1. LiBiO2 (space group Pmm2, No. 25), neutral interstitial F, (100) biaxial strain ε = +4.5% (indexed on the ordered crystal's axes), 32 atoms per cell, elemental reference states: PBE+D3(BJ) defect formation energy -3.01 eV
2. ordered Mg0.25Cd0.75S (space group Amm2, No. 38), neutral Mg self-interstitial, supercell size: 32 atoms, reference: pure elements: PBE defect formation energy 1.53 eV
3. MgIrAl2 (space group Fm-3m, No. 225), neutral Mg on the Al site, supercell size: 32 atoms, reference: pure elements: PET-MAD-S 1.6 (machine-learned potential) defect formation energy 0.38 eV
4. pyrite-type silicon diphosphide, neutral P monovacancy, 24-atom cell, P-rich growth conditions: LDA (remark: doubtful: it includes the strain energy of another functional's geometry) defect formation energy 2.14 eV